Calculated properties

1. KAgBr2 (potassium silver bromide) in Pmmn, 2 + 2 superlattice: DFT-PBEsol electron band mass 0.30 m_e
2. SrCaMgH6 (strontium calcium magnesium hydride) in P-3m1, 2 + 2 superlattice: DFT-r2SCAN electron band mass 0.49 m_e
3. ZnCdGa2O5 (zinc cadmium gallium oxide) in R3m, 1 + 1 superlattice: DFT-PBEsol electron band mass 0.14 m_e
4. ordered Ba0.5Sr0.5S3 in Pc, 2 + 2 superlattice: DFT-PBEsol electron band mass 0.73 m_e
5. SiGeS2Se2 in C2/m, 1 + 1 superlattice: rev-vdW-DF2 electron band mass 0.73 m_e
6. SrLiCuO2 (strontium lithium copper oxide) in P-4m2, 2 + 2 superlattice: optB88-vdW electron band mass 0.59 m_e
7. BaLiCuO2 (barium lithium copper oxide) in Imma, 1 + 1 superlattice: DFT-PBEsol electron band mass 0.49 m_e
8. chalcopyrite ZnSnP2 in I-42d: DFT-r2SCAN electron band mass 0.10 m_e
9. Pb3SnSe2Te2 in Cm: TM (remark: doubtful) electron band mass 0.21 m_e
10. USb2O6 in C2/m: rVV10 (remark: doubtful) electron band mass 9.16 m_e
11. LiTaFeSn intermetallic in F-43m: DFT-r2SCAN electron band mass 0.49 m_e
12. Ga2VPO8 in P-4, 1 + 1 superlattice: LDA+U electron band mass 2.73 m_e
13. LaAlTe2 in Pm: DFT-PBEsol electron band mass 0.36 m_e
14. InBiV2O8 (indium bismuth vanadium oxide) in I-4, 1 + 1 superlattice: MS0 electron band mass 1.39 m_e
15. KTaO3 in Pm-3m: MS0 electron band mass 0.41 m_e [expt.: electron mass 0.8 m_e (perovskite, density-of-states, Seebeck coefficient)]
16. SrCdBiH in P4/nmm: DFT-r2SCAN electron band mass 0.19 m_e
17. InBr in Fm-3m: DFT-r2SCAN electron band mass 0.25 m_e
18. delafossite CuGaO2: TPSS electron band mass 0.48 m_e
19. MgYCuAs2 (magnesium yttrium copper arsenide) in P3m1: DFT-PBEsol (remark: doubtful: the gap is so narrow that the bands may be inverted) electron band mass 0.47 m_e
20. ZrSnSi2O8 in I-4, 1 + 1 superlattice: DFT-r2SCAN electron band mass 0.52 m_e
21. Ag2AlGaO4 (silver aluminum gallium oxide) in R-3m, 2 + 2 superlattice: DFT-r2SCAN electron band mass 0.47 m_e
22. Ga2TeSSe in Cc: DFT-r2SCAN (remark: doubtful) electron band mass 0.59 m_e
23. SrCaMo2O8 (strontium calcium molybdenum oxide) in I-4, 1 + 1 superlattice: DFT-r2SCAN electron band mass 2.75 m_e
24. Zn4SSe3 in I-42m: DFT-PBEsol electron band mass 0.11 m_e
25. MgPb2SnSe2S2 in Cm, 1 + 1 superlattice: DFT-PBEsol (remark: doubtful: the gap is so narrow that the bands may be inverted) electron band mass 0.22 m_e
26. MgSnO3 (magnesium tin oxide) in Cmcm: DFT-r2SCAN electron band mass 0.27 m_e
27. Ca2PN3 in Cmc2_1: DFT-PBEsol electron band mass 0.82 m_e
28. Li2TaNbO4 (lithium tantalum niobium oxide) in P-3m1, 2 + 2 superlattice: DFT-r2SCAN electron band mass 2.17 m_e
29. 3C-SiC in F-43m: WC+SOC electron band mass 0.29 m_e [expt.: electron mass 0.31 m_e (zincblende)]
30. KCuC2 (potassium copper carbide) in P4/mmm: DFT-PBEsol electron band mass 0.53 m_e
31. CuAgO3 (copper silver oxide) in C2, 1 + 1 superlattice: DFT-r2SCAN electron band mass 1.23 m_e
32. GdVO4 (gadolinium vanadium oxide) in I4_1/amd: HISS electron band mass 1.03 m_e